Simulation summary

| compound | space group | method | ΔE_f [eV per atom] |
|---|---|---|---|
| CaBeC | P21/c | r2SCAN+rVV10 | -0.2 |